Simulation summary

| compound | space group | method | DOS near EF (about ±0.2 eV) [states/eV per atom] | mean Fermi velocity ⟨vF⟩ [10⁵ m/s] | free-carrier plasma energy averaged over all directions [eV] | basal-plane Drude plasma energy ħω_p [eV] | Drude plasma frequency for light polarized along c [eV] | orientation-averaged ρλ product [10⁻¹⁶ Ω m²] |
|---|---|---|---|---|---|---|---|---|
| LaYS2 | R-3m | r2SCAN+rVV10 | 0.487 | 6.543 | 5.673 | 5.614 | 5.788 | 12.37 |